First-principles data

At the PBE level, trigonal Al<sub>6</sub>As<sub>5</sub>Sb in P3m1 ((0001)-plane biaxial strain: +0.5%) shows a strain perpendicular to the (0001) plane of -0.245 %.
According to PBE, Nb4AsP3 in Cc (Cc order with 50% unlike pairs) has an E<sub>form</sub> of -0.9 eV atom⁻¹.
According to PBE, hexagonal K<sub>6</sub>PAs in P-6m2 has a calculated band gap of 0.2 eV.
According to r2SCAN, monoclinic MnSbO<sub>3</sub>F in P2<sub>1</sub>/c has a largest on-site spin moment of 4.500 μ_B.
According to PET-OMAD-S (machine-learned potential), orthorhombic SnBi<sub>2</sub>Te<sub>4</sub> in Cccm has an E<sub>form</sub> of -0.1 eV atom⁻¹. Experiment gives SnBi2Te4 (R-3m) a formation enthalpy of -0.2524 eV/atom (298 K, EMF).
According to LDA, monoclinic MnPtS<sub>4</sub> in P2/m (at the lattice parameters of TiPtS<sub>4</sub>) has a calculated band gap of 0.0 eV.
According to SevenNet-l3i5 (machine-learned potential), trigonal TaNbCr<sub>2</sub>Al<sub>2</sub>C<sub>2</sub> in P3m1 has an E<sub>form</sub> of -0.3 eV atom⁻¹.
At the PBE level, hexagonal TiMoN<sub>2</sub> in P-6m2 ([0001] axis strained uniaxially by +0.5%) shows an average volume per atom of 10 Å^3/atom.